Computed values

* K6Si2OS6 in P21/c, (010) slab, K-terminated, with S and K beneath, from the bulk band edges: HSE06 ionization energy 4.27 eV